Task: estimate the r2SCAN result for Y₃Si₄ in Cmcm, orthorhombic.
Answer: % change in a per 1% change in cell volume 0.33, percent change in lattice parameter b per 1% change in volume 0.27 and per cent change in c-axis length for a unit-cell volume change of 1 per cent 0.40

Task: estimate the r2SCAN result for TbPt₂Si₂ in I4/mmm, tetragonal.
Answer: % change in a per 1% change in cell volume 0.50 and per cent change in c-axis length for a unit-cell volume change of 1 per cent 0.01

Task: estimate the r2SCAN result for PtGe₂ in Pnnm, orthorhombic.
Answer: % change in a per 1% change in cell volume 0.14, percent change in lattice parameter b per 1% change in volume 0.17 and per cent change in c-axis length for a unit-cell volume change of 1 per cent 0.69

Task: estimate the r2SCAN result for CaZnOS in P63mc.
Answer: % change in a per 1% change in cell volume 0.28 and per cent change in c-axis length for a unit-cell volume change of 1 per cent 0.43

Task: estimate the r2SCAN result for SrCa₄O₅ in C2/m, monoclinic.
Answer: % change in a per 1% change in cell volume 0.33, percent change in lattice parameter b per 1% change in volume 0.34 and per cent change in c-axis length for a unit-cell volume change of 1 per cent 0.33

Q: What does r2SCAN give for NiCr₂S₄ in C2/m, monoclinic?
A: The % change in a per 1% change in cell volume is 0.44, the percent change in lattice parameter b per 1% change in volume is 0.29 and the per cent change in c-axis length for a unit-cell volume change of 1 per cent is 0.34.

Q: What does r2SCAN give for BiB₂O₄F in P3₂, trigonal?
A: The % change in a per 1% change in cell volume is 0.40 and the per cent change in c-axis length for a unit-cell volume change of 1 per cent is 0.19.

Task: estimate the r2SCAN result for Ba₆Mg₇F₂₆ in Immm, orthorhombic.
Answer: % change in a per 1% change in cell volume 0.21, percent change in lattice parameter b per 1% change in volume 0.26 and per cent change in c-axis length for a unit-cell volume change of 1 per cent 0.53

Q: What does r2SCAN+U+rVV10 give for VMoO₅ in P4/n, tetragonal?
A: The % change in a per 1% change in cell volume is 0.12 and the per cent change in c-axis length for a unit-cell volume change of 1 per cent is 0.76.

Q: What does r2SCAN give for Zr₂Ni₂Sn in P4/mbm, tetragonal?
A: The % change in a per 1% change in cell volume is 0.31 and the per cent change in c-axis length for a unit-cell volume change of 1 per cent is 0.38.

Q: What does r2SCAN give for CrB-type SrGe in Cmcm?
A: The % change in a per 1% change in cell volume is 0.28, the percent change in lattice parameter b per 1% change in volume is 0.38 and the per cent change in c-axis length for a unit-cell volume change of 1 per cent is 0.34.

Q: What does r2SCAN+rVV10 give for Sr₃SeS₂ in P-3m1, trigonal?
A: The % change in a per 1% change in cell volume is 0.34 and the per cent change in c-axis length for a unit-cell volume change of 1 per cent is 0.33.

Task: estimate the r2SCAN result for Sr₂BN₂F in Pnma, orthorhombic.
Answer: % change in a per 1% change in cell volume 0.25, percent change in lattice parameter b per 1% change in volume 0.38 and per cent change in c-axis length for a unit-cell volume change of 1 per cent 0.37

Q: What does r2SCAN give for beta-Mg₂P₂O₇ in C2/m, monoclinic?
A: The % change in a per 1% change in cell volume is 0.38, the percent change in lattice parameter b per 1% change in volume is 0.38 and the per cent change in c-axis length for a unit-cell volume change of 1 per cent is 0.29.

Task: estimate the r2SCAN+rVV10 result for AgIn₃P₂Se₂ in P-4m2, tetragonal.
Answer: % change in a per 1% change in cell volume 0.34 and per cent change in c-axis length for a unit-cell volume change of 1 per cent 0.33

Q: What does r2SCAN give for MgSn(BO3)2 in R-3?
A: The % change in a per 1% change in cell volume is 0.23 and the per cent change in c-axis length for a unit-cell volume change of 1 per cent is 0.54.

Q: What does r2SCAN+rVV10 give for K₂ZnBr₄ in P2₁, monoclinic?
A: The % change in a per 1% change in cell volume is 0.39, the percent change in lattice parameter b per 1% change in volume is 0.39 and the per cent change in c-axis length for a unit-cell volume change of 1 per cent is 0.19.

Q: What does r2SCAN give for Sc₃AsSe₂ in Immm, orthorhombic?
A: The % change in a per 1% change in cell volume is 0.33, the percent change in lattice parameter b per 1% change in volume is 0.31 and the per cent change in c-axis length for a unit-cell volume change of 1 per cent is 0.36.

Task: estimate the r2SCAN result for Hf5Al3 in P63/mcm.
Answer: % change in a per 1% change in cell volume 0.29 and per cent change in c-axis length for a unit-cell volume change of 1 per cent 0.41

Task: estimate the r2SCAN result for Pb₂(SeO₄)F₂ in C2/c, monoclinic.
Answer: % change in a per 1% change in cell volume 0.35, percent change in lattice parameter b per 1% change in volume 0.34 and per cent change in c-axis length for a unit-cell volume change of 1 per cent 0.26

Q: What does r2SCAN+U+rVV10 give for CsWCl₆ in C2/c, monoclinic?
A: The % change in a per 1% change in cell volume is 0.27, the percent change in lattice parameter b per 1% change in volume is 0.41 and the per cent change in c-axis length for a unit-cell volume change of 1 per cent is 0.33.

Q: What does r2SCAN give for TmPdSn in P-62m?
A: The % change in a per 1% change in cell volume is 0.28 and the per cent change in c-axis length for a unit-cell volume change of 1 per cent is 0.44.

Q: What does r2SCAN give for Nb4V2Si5 in Ibam?
A: The % change in a per 1% change in cell volume is 0.32, the percent change in lattice parameter b per 1% change in volume is 0.31 and the per cent change in c-axis length for a unit-cell volume change of 1 per cent is 0.37.

Task: estimate the r2SCAN result for CuGeSiP₃ in Cm, monoclinic.
Answer: % change in a per 1% change in cell volume 0.32, percent change in lattice parameter b per 1% change in volume 0.34 and per cent change in c-axis length for a unit-cell volume change of 1 per cent 0.34